Computed values

We ran r2SCAN+rVV10 on the reaction SiH2(g) → SiH2* (addition to dangling bonds; the Si atom bridges the two sites) at two neighbouring rebonded atoms at a step's foot (bare Si and bare Si) on stepped Si(001)-(2×1) with rebonded SB steps, H-terminated except at the reaction site (4.73 nm² supercell) (remark: a structure isn't fully relaxed) and found that its ZPE correction to the reaction energy, separated reactants → product is 0.16 eV.
We ran r2SCAN+rVV10 on the reaction PH* → P* + H* (decomposition of an adsorbed fragment; the group's H moves to a surface Ge atom that is bonded to its site) bridging neighbouring atoms of two dimers in one row (Ge and Ge) on otherwise bare Si(001)-2×1 with a single-atomic-layer Ge termination (2.36 nm² supercell) (remark: other bonds change too; the path was followed in a higher electronic state; the surface rearranged as it relaxed) and found that its ZPE correction to the reaction energy is 0.01 eV.